Formula; Space group; Case; Theory; E_surf [J m⁻²]
TiP; P63/mmc; (11-20) surface, 5.2 Å film; DFT-PBEsol; 2.0